Simulation summary

We ran DFT-PBEsol on the rutile modification of TiO$_{2}$ ((101) film at 0% biaxial strain, space group I212121, the ideal rutile cell's axes, single domain at 0 K and fixed strain) (remark: the same calculation in r2SCAN+rVV10 missed its lab check; its symmetry isn't settled; undoped rutile TiO2 comes out much too soft) and found that its permittivity between fields of ±1 MV/cm (normal to the film) is 366, its polarization induced by 1 MV/cm (normal to the film, in the stiffer sense) is 32.21 μC/cm² and its energy density stored at 1 MV/cm (normal to the film, in the stiffer sense) is 10.58 J/cm³.